Simulation summary

formula, case, theory, remark, result
"Si(100)-(2×1), with one Cl on each dimer atom", "reaction Cl* + SiH4 → H* + SiH3Cl, 1.18 nm² cell", optB88-vdW//r2SCAN+rVV10, not checked against measurements; the gaseous product is hardly bound there, reaction energy (from the separated reactants to the adsorbed products) 0.05 eV
methyl-functionalized amorphous SiO2 (model of SiOCH) with 2.8 Si-CH3/nm² and 1.4 OH/nm², "iodoethane adsorbed, 1.45 nm² surface unit cell", HSE06-D3(BJ)//r2SCAN+rVV10, not checked against measurements; one patch of a glass that a learned potential made; the slab may have a lower form, molecular adsorption energy (negative if bound) -0.70 eV